DFT-PBE predicts that Sbᵢ[0] in MnPtSb (#216) (24-atom simulation cell, with respect to the elemental phases) has a ΔE_f of 2.11 eV.

DFT-PBE predicts that V_Cu[0] (11-fold site) in LaPdCu₄ (#160) (24-atom simulation cell, with respect to the elemental phases) (remark: doubtful: it includes the strain energy of another functional's geometry) has a ΔE_f of 0.53 eV.

DFT (LDA) predicts that a neutral S vacancy in InGaSSe (R3m) (28-atom cell, from the pure elements) (remark: doubtful: it includes the strain energy of another functional's geometry) has a ΔE_f of 3.48 eV.

DFT (LDA) predicts that Vac_Se[0] (next to 3 V) in VTaSe₄ (#187) (in-plane strain: -0.8% biaxial, plane: (0001), cell size: 24 atoms, μ_i = μ_i(pure element)) (remark: doubtful: it includes the strain energy of another functional's geometry) has a ΔE_f of 1.71 eV.

DFT (r2SCAN) gives Hᵢ[0] in SnSi₅ (#157) (36-site supercell, μ_Si at the Si-rich limit) (remark: doubtful: it includes the strain energy of another functional's geometry) a ΔE_f of 1.23 eV.

MACE-MPA-0 (machine-learned potential) gives Ti_In[0] in Ti₂InC MAX phase (32-atom simulation cell, with respect to the elemental phases) a ΔE_f of 0.88 eV.

DFT-PBEsol predicts that V_O[0] (site 1 of 2) in HfZrSi₂O₈ (#82) (24-atom simulation cell, with respect to the elemental phases) has a ΔE_f of 5.82 eV.

PET-OMat-S (machine-learned potential) predicts that Pt_Cd[0] in YPtCd (#107) (27-atom simulation cell, with respect to the elemental phases) has a ΔE_f of -1.09 eV.

DFT (LDA) predicts that S_Se[0] in Ga₄SeS₃ (#44) (32-atom simulation cell, with respect to the elemental phases) (remark: doubtful: it includes the strain energy of another functional's geometry) has a ΔE_f of -0.32 eV.

PBE+D3(BJ) gives V_Zn[0] in BaMg₂Zn₂Si₃ (#115) (32-atom simulation cell, with respect to the elemental phases) (remark: doubtful: it includes the strain energy of another functional's geometry) a ΔE_f of 1.23 eV.

rev-vdW-DF2 predicts that Se_Te[0] (next to 3 W) in WMoSe₃Te (#156) (36-atom simulation cell, with respect to the elemental phases) has a ΔE_f of -0.90 eV.

DFT-PBEsol predicts that V_Pb[0] in Pb₂SSe (#166) (28-atom simulation cell, with respect to the elemental phases) has a ΔE_f of 2.26 eV.